Calculated properties

When an O atom (bonded to 2 Ga and 1 Zn; 3.93 Å from the defect) at interstitial H (charge +1; as a hydroxyl; nearest metals Ga at 2.3 Å, Ga at 2.6 Å, In at 2.7 Å, Zn at 3.0 Å and Ga at 3.2 Å) in amorphous 1:4:1 indium-gallium-zinc oxide is calculated with r2SCAN (remark: such values missed their lab check; a learned potential made the glass), the oxygen-17 quadrupolar coupling C_Q is 5.04 MHz and the asymmetry parameter η of the electric field gradient tensor is 0.06.

We ran r2SCAN on an interstitial H atom near the interface of a Si3N4 layer on Si(111) (0.9 Å into the amorphous Si3N4 from interface 1, bonded to 1 N at charge +1, bonded to 1 N at charge -1, Fermi level at the VBM of Si, against H2 molecules) (remark: one site in one model; the H stays a proton, with its electrons on the stack's own atoms; not checked against measurements) and found that its formation energy, charge state 0 is 0.66 eV and its formation energy, charge state -1 is 1.39 eV.

When Si on Mo's site (0.4 Å into the electrode from the electrode's outer plane; nearest its centre are Si at 0.0 Å, Mo at 2.5 Å and Mo at 2.5 Å) in a stack of Mo(110)/m-HfO2(010)/Mo(110) stack with 5.6 extra O atoms per nm² is calculated with PBEsol on r2SCAN geometries (remark: atoms' shifts narrowly missed their lab check; one small model of the interface; includes a wider rearrangement of the stack), the Hf 4f ΔBE due to the defect (initial state, single atom, r = 3.5 Å from the defect centre) is 0.11 eV and the Mo 3d ΔBE due to the defect (initial state, single atom, r = 4.0 Å from the defect centre) is -0.01 eV.

We ran r2SCAN on HSE06 geometries on the W_Hf-Y_Zr associate in hafnium zirconate in Pc, #7 (polar orthorhombic phase, Hf and Zr in alternate (001) planes, charge -1, spin 1, about C1 symmetry, nucleus: Zr with 7 O at 2.04 to 2.25 Å, 3.44 Å from the atom with the most spin) (remark: hardly checked against measurements for such a metal; the isotropic part is numerically unsure by about 3 MHz; the isotropic part lacks core polarization; in a test radical the isotropic part was over 25% off the all-electron value) and found that its a_iso(⁹¹Zr) is -5.88 MHz.